Task: estimate the r2SCAN+rVV10 result for HgZn2In2I6 (space group P-1).
Answer: ⟨q_Bader⟩(Hg) -0.05 e, ⟨q_Bader⟩(Zn) 0.79 e, ⟨q_Bader⟩(In) 0.67 e and ⟨q_Bader⟩(I) -0.48 e